Q: What does DD-PBE0 on HSE06 geometries give for substitutional nickel on the hafnium site (Ni_Hf) in hafnon (HfSiO4) (charge -1, spin 3/2, about Cs symmetry, nucleus: Ni with 6 O at 1.99 to 2.13 Å, part of the defect and with the most spin) (remark: transition-metal guests' couplings missed their lab check; the orbital term is left out, and may be large)?
A: The dipolar hyperfine parameter T for ⁶¹Ni (A_∥ = A_iso + 2T) is 15.2 MHz.

Q: What does r2SCAN on HSE06 geometries give for substitutional nickel on the silicon site (Ni_Si) in zincblende SiGe (an ordered alloy, charge -2, spin 1, about C3v symmetry, nucleus: Ni with 4 Ge at 2.33 Å, part of the defect and with the most spin) (remark: transition-metal guests' couplings missed their lab check; the orbital term is left out, and may be large)?
A: The dipolar hyperfine parameter T for ⁶¹Ni (A_∥ = A_iso + 2T) is 11.5 MHz.